Compound  System  Method  Remark  Result
Al(CH3)2 on copper-covered, Al-terminated θ-CuAl2(001) (Cu coverage 21.9 nm⁻²)  in-plane cell area 1.46 nm²  RPBE//rev-vdW-DF2  the same calculation in rev-vdW-DF2 missed its lab check on clean surfaces; the surface itself rearranges; the layer rearranges into a lower form than its reference; an adsorbed state may be short-lived; the layer has a lower arrangement that the search missed; the layer is metastable  formation energy relative to Al(s), CH4(g) and H2(g) 0.71 eV; change in adsorption energy relative to the clean surface (positive = weaker binding) -0.68 eV
interstitial chlorine in amorphous indium gallium zinc oxide (In:Ga:Zn = 2:2:1)  at a site where it rests at charge -1 as a chloride ion, with Cl bonded to In at 2.60 Å, In at 2.61 Å, In at 2.65 Å, In at 2.86 Å, Fermi level at the conduction band minimum, against ½Cl2  HSE06  a learned potential made the glass; not checked against measurements; one site in one model  formation energy at charge -1 -0.82 eV